## Cu(111) (clean surface), reaction C4H7O2* → C3H7* + CO2 at a full inhibitor layer of butanoic acid (bound by nPrCOOH → C4H7O2* + ½ H2; 6.1 per nm²), simulation cell cross-section 1.48 nm²
transition-state theory on optB88-vdW//r²SCAN+rVV10 results
remark: r2SCAN+rVV10 missed its lab check on layers' densities and losses; with estimated vibrations
Arrhenius activation energy of the forward reaction (250 °C): 2.77 eV
log10 of the rate constant of the forward reaction in s⁻¹ (250 °C): -13.5
log10 of the reverse rate constant in s⁻¹ (250 °C): 9.2

## bare Ru(0001), reaction C8H17S* → C8H17* + S* at a full inhibitor layer of 1-octanethiol (bound by OctSH → C8H17S* + ½ H2; 5.7 per nm²), 1.57 nm² cell
transition-state theory on r²SCAN+rVV10 results
remark: this method missed its lab check on layers' densities and losses; with estimated vibrations
Arrhenius activation energy of the forward reaction (250 °C): 0.76 eV
log10 of the prefactor of the forward reaction in s⁻¹ (250 °C): 13.3
log10 of the rate constant of the forward reaction in s⁻¹ (250 °C): 6.0
log10 of the forward rate per site in s⁻¹, ignoring the reverse reaction (250 °C): 6.0

## amorphous HfO<sub>2</sub> with 6.7 OH per 100 Å² of surface, reaction C7H5O2* + H* → PhCOOH at a full inhibitor layer of benzoic acid (bound by PhCOOH + OH* → C7H5O2* + H2O; 5.0 per nm²), simulation cell cross-section 1.19 nm²
transition-state theory on HSE06-D3(BJ)//r²SCAN+rVV10 results
remark: r2SCAN+rVV10 missed its lab check on layers' densities and losses; one patch of a glass that a learned potential made
Arrhenius activation energy of the forward reaction (250 °C): 0.79 eV
log10 of the rate constant of the forward reaction in s⁻¹ (250 °C): 6.0
log10 of the reverse rate constant in s⁻¹ (250 °C): 11.8
Arrhenius activation energy of desorption of the gaseous product (250 °C): 1.01 eV
log10 of the rate constant of desorption of the gaseous product in s⁻¹ (250 °C): 9.3

## Mo(110) (clean surface), reaction C2H5* → C2H4 + H* at a full inhibitor layer of iodoethane (bound by EtI → C2H5* + I*; 2.6 per nm²), simulation cell cross-section 1.54 nm²
transition-state theory on rev-vdW-DF2//r²SCAN+rVV10 results
remark: r2SCAN+rVV10 missed its lab check on layers' densities and losses
Arrhenius activation energy of the forward reaction (250 °C): 0.20 eV
log10 of the rate constant of the forward reaction in s⁻¹ (250 °C): 11.3
log10 of the reverse rate constant in s⁻¹ (250 °C): 10.7
Arrhenius activation energy of desorption of the gaseous product (250 °C): 1.03 eV
log10 of the rate constant of desorption of the gaseous product in s⁻¹ (250 °C): 7.4